First-principles data

* Sc<sub>4</sub>TcTl<sub>3</sub> (P4/mmm, tetragonal): r2SCAN meta-GGA calculated E<sub>gap</sub> 0.00 eV